Computed values

- low-density non-crystalline InGaZnO4 (mass density 5.53 g/cm³), O atom (bonded to 1 In, 1 Ga and 2 Zn; to 1 Ga and 2 Zn without the defect; 3.70 Å from the defect) at an O vacancy (charge +2; the missing O was bonded to 2 In and 2 Zn; nearest metals In at 2.0 Å, Zn at 2.5 Å, In at 2.6 Å, Zn at 3.1 Å and Zn at 3.3 Å): HSE06 on r2SCAN geometries (remark: such values missed their lab check; a learned potential made the glass; includes a lasting rearrangement of the glass; the sign means little, as η is near 1) oxygen-17 quadrupolar coupling C_Q 3.23 MHz